DFT results

Within HSE06 + Boltzmann transport with a constant mean free path, Hf5CuSb3 in P63/mcm, hexagonal (r²SCAN geometry) (remark: not checked against measurements) is found to have a relative resistivity change in a transverse magnetic field (orbital effect, averaged over three axes, B times mean free path of 100 T nm) of 2.9 %, a relative resistivity change in a transverse magnetic field (orbital effect, averaged over three axes, B times mean free path of 1000 T nm) of 56 %, an orbital Δρ/ρ (B ∥ I, three-axis average, Bℓ = 100 T nm) of 1.5 % and an orbital Δρ/ρ (B ∥ I, three-axis average, Bℓ = 1000 T nm) of 24 %.
SrPd2As2 in I4/mmm, tetragonal (r²SCAN geometry) was studied in HSE06 + Boltzmann transport with a constant mean free path (remark: not checked against measurements), where its relative resistivity change in a transverse magnetic field (orbital effect, averaged over three axes, B times mean free path of 100 T nm) equals 0.53 %, its relative resistivity change in a transverse magnetic field (orbital effect, averaged over three axes, B times mean free path of 1000 T nm) equals 20 %, its orbital Δρ/ρ (B ∥ I, three-axis average, Bℓ = 100 T nm) equals 0.19 % and its orbital Δρ/ρ (B ∥ I, three-axis average, Bℓ = 1000 T nm) equals 8.7 %.
Within PBEsol + Boltzmann transport with a constant mean free path, LaPdSb2 in P4/nmm, tetragonal (r²SCAN geometry) (remark: not checked against measurements; without dispersion, so weakly bound layers or chains may lie too far apart) is found to have a relative resistivity change in a transverse magnetic field (orbital effect, averaged over three axes, B times mean free path of 100 T nm) of 3.5 %, a relative resistivity change in a transverse magnetic field (orbital effect, averaged over three axes, B times mean free path of 1000 T nm) of 77 %, an orbital Δρ/ρ (B ∥ I, three-axis average, Bℓ = 100 T nm) of 1.5 % and an orbital Δρ/ρ (B ∥ I, three-axis average, Bℓ = 1000 T nm) of 21 %.
Within r2SCAN+SOC + Boltzmann transport with a constant mean free path, ScPtZn in Cmcm, orthorhombic (r2SCAN-relaxed structure, a < c < b) (remark: not checked against measurements) is found to have a relative resistivity change in a transverse magnetic field (orbital effect, averaged over three axes, B times mean free path of 100 T nm) of 1.3 %, a relative resistivity change in a transverse magnetic field (orbital effect, averaged over three axes, B times mean free path of 1000 T nm) of 38 %, an orbital Δρ/ρ (B ∥ I, three-axis average, Bℓ = 100 T nm) of 0.41 % and an orbital Δρ/ρ (B ∥ I, three-axis average, Bℓ = 1000 T nm) of 13 %.
TlCu2S2 in I4/mmm, tetragonal (r²SCAN geometry) was studied in PBEsol + Boltzmann transport with a constant mean free path (remark: not checked against measurements), where its relative resistivity change in a transverse magnetic field (orbital effect, averaged over three axes, B times mean free path of 100 T nm) equals 0.99 %, its relative resistivity change in a transverse magnetic field (orbital effect, averaged over three axes, B times mean free path of 1000 T nm) equals 38 %, its orbital Δρ/ρ (B ∥ I, three-axis average, Bℓ = 100 T nm) equals 0.47 % and its orbital Δρ/ρ (B ∥ I, three-axis average, Bℓ = 1000 T nm) equals 16 %.
LuIrSi in Pnma, orthorhombic (r²SCAN geometry, b < a < c setting) was studied in PBEsol + Boltzmann transport with a constant mean free path (remark: not checked against measurements), where its relative resistivity change in a transverse magnetic field (orbital effect, averaged over three axes, B times mean free path of 100 T nm) equals 0.50 %, its relative resistivity change in a transverse magnetic field (orbital effect, averaged over three axes, B times mean free path of 1000 T nm) equals 25 %, its orbital Δρ/ρ (B ∥ I, three-axis average, Bℓ = 100 T nm) equals 0.26 % and its orbital Δρ/ρ (B ∥ I, three-axis average, Bℓ = 1000 T nm) equals 10 %.
Within r2SCAN + Boltzmann transport with a constant mean free path, Ca2Au2Pb in P4/mbm (r2SCAN structure) (remark: not checked against measurements) is found to have a relative resistivity change in a transverse magnetic field (orbital effect, averaged over three axes, B times mean free path of 100 T nm) of 2.6 %, a relative resistivity change in a transverse magnetic field (orbital effect, averaged over three axes, B times mean free path of 1000 T nm) of 38 %, an orbital Δρ/ρ (B ∥ I, three-axis average, Bℓ = 100 T nm) of 0.76 % and an orbital Δρ/ρ (B ∥ I, three-axis average, Bℓ = 1000 T nm) of 9.0 %.
SrAu3Al2 in Pnma, orthorhombic (r²SCAN geometry, b < c < a setting) was studied in PBEsol + Boltzmann transport with a constant mean free path (remark: not checked against measurements), where its relative resistivity change in a transverse magnetic field (orbital effect, averaged over three axes, B times mean free path of 100 T nm) equals 6.1 %, its relative resistivity change in a transverse magnetic field (orbital effect, averaged over three axes, B times mean free path of 1000 T nm) equals 110 %, its orbital Δρ/ρ (B ∥ I, three-axis average, Bℓ = 100 T nm) equals 3.1 % and its orbital Δρ/ρ (B ∥ I, three-axis average, Bℓ = 1000 T nm) equals 46 %.
γ-SrRh2As2 (r²SCAN geometry) was studied in r2SCAN + Boltzmann transport with a constant mean free path (remark: not checked against measurements), where its relative resistivity change in a transverse magnetic field (orbital effect, averaged over three axes, B times mean free path of 100 T nm) equals 0.89 %, its relative resistivity change in a transverse magnetic field (orbital effect, averaged over three axes, B times mean free path of 1000 T nm) equals 33 %, its orbital Δρ/ρ (B ∥ I, three-axis average, Bℓ = 100 T nm) equals 0.30 % and its orbital Δρ/ρ (B ∥ I, three-axis average, Bℓ = 1000 T nm) equals 9.9 %.
costibite CoSbS in Pmn21 (r2SCAN structure, axes a < b < c) was studied in r2SCAN + Boltzmann transport with a constant mean free path (remark: not checked against measurements; its Fermi surface is small, so slight doping could change this greatly; it has a gap, or nearly one, in some functional, so may be no metal), where its relative resistivity change in a transverse magnetic field (orbital effect, averaged over three axes, B times mean free path of 100 T nm) equals 3.4 %, its relative resistivity change in a transverse magnetic field (orbital effect, averaged over three axes, B times mean free path of 1000 T nm) equals 200 %, its orbital Δρ/ρ (B ∥ I, three-axis average, Bℓ = 100 T nm) equals 0.23 % and its orbital Δρ/ρ (B ∥ I, three-axis average, Bℓ = 1000 T nm) equals 3.9 %.
Within HSE06 + Boltzmann transport with a constant mean free path, FeB-type zirconium monosilicide (r²SCAN geometry, b < c < a setting) (remark: not checked against measurements) is found to have a relative resistivity change in a transverse magnetic field (orbital effect, averaged over three axes, B times mean free path of 100 T nm) of 4.5 %, a relative resistivity change in a transverse magnetic field (orbital effect, averaged over three axes, B times mean free path of 1000 T nm) of 130 %, an orbital Δρ/ρ (B ∥ I, three-axis average, Bℓ = 100 T nm) of 2.1 % and an orbital Δρ/ρ (B ∥ I, three-axis average, Bℓ = 1000 T nm) of 38 %.
Li2ZnGe in P63/mmc, hexagonal (r²SCAN geometry) was studied in PBEsol + Boltzmann transport with a constant mean free path (remark: not checked against measurements), where its relative resistivity change in a transverse magnetic field (orbital effect, averaged over three axes, B times mean free path of 100 T nm) equals 2.5 %, its relative resistivity change in a transverse magnetic field (orbital effect, averaged over three axes, B times mean free path of 1000 T nm) equals 54 %, its orbital Δρ/ρ (B ∥ I, three-axis average, Bℓ = 100 T nm) equals 0.20 % and its orbital Δρ/ρ (B ∥ I, three-axis average, Bℓ = 1000 T nm) equals 3.5 %.
Within LAK + Boltzmann transport with a constant mean free path, YPtIn in P-62m, hexagonal (r²SCAN geometry) (remark: not checked against measurements) is found to have a relative resistivity change in a transverse magnetic field (orbital effect, averaged over three axes, B times mean free path of 100 T nm) of 2.3 %, a relative resistivity change in a transverse magnetic field (orbital effect, averaged over three axes, B times mean free path of 1000 T nm) of 48 %, an orbital Δρ/ρ (B ∥ I, three-axis average, Bℓ = 100 T nm) of 1.1 % and an orbital Δρ/ρ (B ∥ I, three-axis average, Bℓ = 1000 T nm) of 18 %.
tetragonal titanium hydride (r²SCAN geometry) was studied in HSE06 + Boltzmann transport with a constant mean free path (remark: not checked against measurements), where its relative resistivity change in a transverse magnetic field (orbital effect, averaged over three axes, B times mean free path of 100 T nm) equals 1.3 %, its relative resistivity change in a transverse magnetic field (orbital effect, averaged over three axes, B times mean free path of 1000 T nm) equals 65 %, its orbital Δρ/ρ (B ∥ I, three-axis average, Bℓ = 100 T nm) equals 0.69 % and its orbital Δρ/ρ (B ∥ I, three-axis average, Bℓ = 1000 T nm) equals 22 %.
Within HSE06 + Boltzmann transport with a constant mean free path, CaZnSi in P63/mmc, hexagonal (r²SCAN geometry) (remark: not checked against measurements; its Fermi surface is small, so slight doping could change this greatly) is found to have a relative resistivity change in a transverse magnetic field (orbital effect, averaged over three axes, B times mean free path of 100 T nm) of 2.7 %, a relative resistivity change in a transverse magnetic field (orbital effect, averaged over three axes, B times mean free path of 1000 T nm) of 170 %, an orbital Δρ/ρ (B ∥ I, three-axis average, Bℓ = 100 T nm) of 0.20 % and an orbital Δρ/ρ (B ∥ I, three-axis average, Bℓ = 1000 T nm) of 3.4 %.
La3Ru8B6 in Fmmm, orthorhombic (relaxed using the r2SCAN functional, a the shortest axis and c the longest) was studied in LAK + Boltzmann transport with a constant mean free path (remark: not checked against measurements), where its relative resistivity change in a transverse magnetic field (orbital effect, averaged over three axes, B times mean free path of 100 T nm) equals 3.4 %, its relative resistivity change in a transverse magnetic field (orbital effect, averaged over three axes, B times mean free path of 1000 T nm) equals 68 %, its orbital Δρ/ρ (B ∥ I, three-axis average, Bℓ = 100 T nm) equals 1.2 % and its orbital Δρ/ρ (B ∥ I, three-axis average, Bℓ = 1000 T nm) equals 16 %.